DFT results

Crystal & Symmetry & Method & Result \\
\hline
Ti$_2$Co$_3$Ge & P6$_3$/mmc & SevenNet-0 (machine-learned potential) & arithmetic mean of the Voigt and Reuss shear moduli 57.82 GPa; polycrystalline Young's modulus (Hill) 157.8 GPa; stiffness matrix element C11 283.4 GPa; stiffness matrix element C12 140.8 GPa; stiffness matrix element C13 146.4 GPa; stiffness matrix element C33 308.9 GPa \\
B$_8$N$_3$P$_4$As & Pmm2 & MACE-MPA-0 (machine-learned potential) & arithmetic mean of the Voigt and Reuss shear moduli 119.0 GPa; polycrystalline Young's modulus (Hill) 296.9 GPa; isotropic Poisson ratio (VRH) 0.247; empirically estimated Vickers hardness 17.97 GPa \\